Computed values

Crystal, Symmetry, Case, Theory, Remark, Result
gallium(III) arsenide (GaAs), "F-43m, #216", "substitutional Ge on the Ga site at the As-core undissociated 60° dislocation, Burgers vector 1/2⟨110⟩, line along ⟨110⟩, glide plane (111), core structure: glide set, with a 5/7 ring and a single period, one defect per 16.0 Å of line", DFT-r2SCAN, -, "shortest interatomic distance from Ge in the bulk crystal (charge state +1) 2.46 Å; q_Löwdin(Ge), bulk, defect charge +1 0.25 e"
an extra Ge atom in amorphous Zr2Al2O7, -, "charge +4, mean over cells' lowest sites", DFT-r2SCAN, this method missed its lab check; a learned potential made the glass, nearest-neighbor distance of Ge 1.77 Å
silicon carbide (SiC), "P63mc, #186", "germanium on the silicon sublattice at the Si core of a basal 30° Shockley partial, 4H polytype, Burgers vector 1/3⟨1-100⟩, line along ⟨11-20⟩, glide plane (0001), core structure: glide set, with its core atoms paired along the line, one defect per 12.3 Å of line", DFT-r2SCAN, -, "shortest interatomic distance from Ge in the bulk crystal (charge state 0) 1.95 Å; q_Löwdin(Ge), bulk, defect charge 0 0.89 e; ΔV_rel (bulk, q = 0) 3.0 Å³"
Ge_i in amorphous Ta2O5, -, "charge 0, mean over cells' lowest sites", DFT-r2SCAN, this method missed its lab check; a learned potential made the glass, nearest-neighbor distance of Ge 1.94 Å